Calculated properties

## CoNa2SiO4 (space group No. 82)
r²SCAN+U results
net magnetization: 0.0 Bohr magnetons per atom

## Ti2MgH7 (space group No. 166)
PBE results
net magnetization: 0.0 Bohr magnetons per atom

## Pu2C3-type La2C3
r2SCAN results
net magnetization: 0.0 Bohr magnetons per atom

## Cd2SrSb2 (space group No. 164)
PBE results
net magnetization: 0.0 Bohr magnetons per atom

## Cr5AlS8 (space group No. 216)
r2SCAN results
net magnetization: 1.2 Bohr magnetons per atom

## Rb2Ba2As (space group R-3m)
optB86b-vdW results
net magnetization: 0.0 Bohr magnetons per atom

## Co3ZnO4 (space group No. 6)
r²SCAN+U results
net magnetization: 0.0 Bohr magnetons per atom

## Sn5Ni2Na4O14 (space group No. 5)
r²SCAN+U results
net magnetization: 0.0 Bohr magnetons per atom

## Gd2CaBaO5 (space group No. 63)
PBE results
net magnetization: 0.0 Bohr magnetons per atom

## CrRbI3 (space group No. 15)
r²SCAN+rVV10 results
net magnetization: 0.0 Bohr magnetons per atom

## VN (space group I41md)
r2SCAN results
net magnetization: 0.0 Bohr magnetons per atom

## Ga3MoO6 (space group Cm)
r²SCAN+U results
net magnetization: 0.0 Bohr magnetons per atom

## Lu3Hf2Bi3 (space group P63/mcm)
r2SCAN results
net magnetization: 0.0 Bohr magnetons per atom

## GaFeIr2 (space group No. 225)
PBE results
net magnetization: 1.1 Bohr magnetons per atom

## GaKCs2F6 (space group No. 225)
PBE results
net magnetization: 0.0 Bohr magnetons per atom